| crystal | symmetry | functional | result |
|---|---|---|---|
| Ba6Bi2SbN | P2_1/c | r2SCAN+rVV10 | 5p orbital population per Ba atom (occupied states) 6.0; barium 5p band centre (filled states only, valence band top at zero) -13.46 eV; 6s orbital population per Bi atom (occupied states) 1.8; bismuth 6s band centre (filled states only, valence band top at zero) -9.54 eV; 6p orbital population per Bi atom (occupied states) 4.8; bismuth 6p band centre (filled states only, valence band top at zero) -1.04 eV |
| Zr3Ag2Zn | P4/mmm | r2SCAN | 4d orbital population per Zr atom (occupied states) 3.3; DOS-weighted average of E − EF over occupied Zr 4d states -1.73 eV; 4d orbital population per Ag atom (occupied states) 9.7; DOS-weighted average of E − EF over occupied Ag 4d states -5.37 eV; 3d orbital population per Zn atom (occupied states) 9.9; DOS-weighted average of E − EF over occupied Zn 3d states -7.33 eV |
| SrVSbO6 | P-31c | r2SCAN | 2p orbital population per O atom (occupied states) 5.0; oxygen 2p band centre (filled states only, valence band top at zero) -1.80 eV |
| V4PtGa | Cmc2_1 | r2SCAN | 4p orbital population per Ga atom (occupied states) 2.6; DOS-weighted average of E − EF over occupied Ga 4p states -3.44 eV |
| VSnSb | Fmmm | r2SCAN | 3d orbital population per V atom (occupied states) 4.0; DOS-weighted average of E − EF over occupied V 3d states -1.91 eV; 5s orbital population per Sn atom (occupied states) 1.5; DOS-weighted average of E − EF over occupied Sn 5s states -7.32 eV; 5p orbital population per Sn atom (occupied states) 2.7; DOS-weighted average of E − EF over occupied Sn 5p states -3.41 eV |
| NaNb3Te4O16 | P2_1/m | r2SCAN | 2p orbital population per O atom (occupied states) 4.9; oxygen 2p band centre (filled states only, valence band top at zero) -2.82 eV |
| Dy3NTe3 | P2_1/c | r2SCAN+rVV10 | 5p orbital population per Te atom (occupied states) 4.6; tellurium 5p band centre (filled states only, valence band top at zero) -2.19 eV |
| CdZnNi2F8 | Cmmm | r2SCAN+U | 2p orbital population per F atom (occupied states) 5.8; fluorine 2p band centre (filled states only, valence band top at zero) -2.99 eV |
| HfZr2Ni2Pd2As4 | Pm | r2SCAN | 5d orbital population per Hf atom (occupied states) 3.0; DOS-weighted average of E − EF over occupied Hf 5d states -3.22 eV; 4d orbital population per Zr atom (occupied states) 3.2; DOS-weighted average of E − EF over occupied Zr 4d states -3.04 eV; 3d orbital population per Ni atom (occupied states) 8.9; DOS-weighted average of E − EF over occupied Ni 3d states -2.08 eV |
| C14H16N8O4Pt | P-1 | r2SCAN+rVV10 | 2p orbital population per N atom (occupied states) 3.2; nitrogen 2p band centre (filled states only, valence band top at zero) -4.96 eV; 1s orbital population per H atom (occupied states) 0.7; hydrogen 1s band centre (filled states only, valence band top at zero) -5.63 eV |
| Ba2PdGa3 | Fmmm | r2SCAN | 4p orbital population per Ga atom (occupied states) 2.5; DOS-weighted average of E − EF over occupied Ga 4p states -2.08 eV |
| ScPtZn2 | Fm-3m | r2SCAN | 3d orbital population per Sc atom (occupied states) 2.3; DOS-weighted average of E − EF over occupied Sc 3d states -2.14 eV; 5d orbital population per Pt atom (occupied states) 9.2; DOS-weighted average of E − EF over occupied Pt 5d states -3.43 eV; 3d orbital population per Zn atom (occupied states) 9.9; DOS-weighted average of E − EF over occupied Zn 3d states -7.42 eV |